First-principles data

formula, case, functional, remark, transition level above valence band (-1/-3) [eV], transition level below conduction band (-1/-3) [eV]
trigonal YOF, nitrogen interstitial (Nᵢ), DD-RSH-CAM, a lower state may be missing; the guest may have taken a host atom's site; the host's gap may be too wide; this method missed its lab check, 5.35, 3.17